We ran DFT-HSE06 on BAlAs2 (space group Pmm2) (+3% biaxial strain in the (001) plane) and found that its calculated band gap is 0.80 eV. When CaMo$_{2}$O$_{5}$ (space group P2$_{1}$/m) (+3% biaxial strain in the (100) plane) is calculated with DFT-r2SCAN, the calculated band gap is 0.00 eV. We ran r2SCANh on Hg$_{3}$Zn$_{2}$Se$_{5}$ (space group R3m) and found that its calculated band gap is 0.36 eV. We ran SCAN+rVV10 on Au$_{2}$CuPS$_{4}$ (space group I-4) and found that its calculated band gap is 0.56 eV.